Simulation summary

hafnon (HfSiO$_{4}$), biaxial ε$_{∥}$ = +1%, (100) plane
functional: OFR2
energy relative to the unstrained structure: 3.447 meV per atom
average in-plane normal stress (+ tensile, − compressive): 5.399 GPa

BeNaAgSiSe$_{4}$ (I$\bar{4}$), -2.4% strain along [110], no Poisson relaxation
functional: PBEsol
energy relative to the unstrained structure: 2.979 meV per atom
σ (uniaxial, tension positive): -1.789 GPa

Na3H2At (I4/mmm), -2% biaxial strain in the (001) plane
functional: r2SCAN+rVV10
energy relative to the unstrained structure: 3.322 meV per atom
average in-plane normal stress (+ tensile, − compressive): -1.362 GPa

InTaO$_{4}$ (Cmmm), +2% strain along [100], no Poisson relaxation
functional: PET-OMat-S (machine-learned potential)
energy relative to the unstrained structure: 6.687 meV per atom
σ (uniaxial, tension positive): 8.210 GPa

beta-MoSi$_{2}$, [1$\bar{1}$00], [0001] shear strain component = +1.8%
functional: r2SCAN+D3(BJ)
energy relative to the unstrained structure: 2.141 meV per atom
shearing stress: 2.909 GPa

Ruddlesden-Popper Ba$_{2}$SnO$_{4}$, +1.6% equibiaxial strain in (001), other strain components zero
functional: rev-vdW-DF2
energy relative to the unstrained structure: 5.644 meV per atom
average in-plane normal stress (+ tensile, − compressive): 3.555 GPa

LiNbO2 (P63/mmc), +1% uniaxial strain along [11-20]
functional: r2SCAN
energy relative to the unstrained structure: 1.121 meV per atom
σ (uniaxial, tension positive): 4.115 GPa

NbPO5 (P4/nmm), +0.8% biaxial strain in the (100) plane
functional: r2SCAN
energy relative to the unstrained structure: 1.155 meV per atom
average in-plane normal stress (+ tensile, − compressive): 1.862 GPa